First-principles data

r²SCAN+rVV10 run on polar orthorhombic (Pca21) HfO2 with Al on 12.5% of the cation sites and compensating vacancies on 3.12% of the O sites, stress-free, one quasi-random Hf28Al4O62 cell (remark: a more distorted form of the stress-free polar phase is lower) finished: Al effective coordination number = 5.0, average bond length of Al = 1.887 angstrom, Hf effective coordination number = 6.3, average bond length of Hf = 2.113 angstrom, O effective coordination number = 3.1, average bond length of O = 2.078 angstrom
r²SCAN+rVV10//rev-vdW-DF2 run on the reaction Ir(EtCp)* → Ir(cyclo[C(CHCH3)CHCHCHCH])* + H* on Ir(211) (remark: the same calculation in rev-vdW-DF2 missed its lab check) finished: E_TS − E_IS, with the adsorbed reactant as initial state = 0.50 eV
LAK run on C4 Lu4 Ni13 in Cmmm, DFT-r2SCAN optimised structure, c_0 < a_0 < b_0 finished: Sharvin conductance per unit area through the (111) plane = 0.279 ×10¹⁵ S/m²
harmonic transition-state theory on optB88-vdW//rev-vdW-DF2 run on Mo(110) surface reaction Si(CH₃)₃(N(CH₃)₂) → Si(CH₃)₃ + N(CH₃)₂ (all species adsorbed) (remark: the same calculation in rev-vdW-DF2 missed its lab check on barriers; a lower path, on which other bonds change too, may exist; only an estimate, as no saddle converged) finished: log10 of the rate constant of the forward reaction in s⁻¹ at 200 °C = 1.9, log10 of the rate constant of the forward reaction in s⁻¹ at 300 °C = 3.7, log10 of the rate constant of the forward reaction in s⁻¹ at 400 °C = 5.0, log10 of the reverse rate coefficient in s⁻¹ per surface site at 300 °C, for unit coverages of the reacting species = -4.6, log10 of the probability of reaction per surface impingement from the gas at 300 °C = -4.6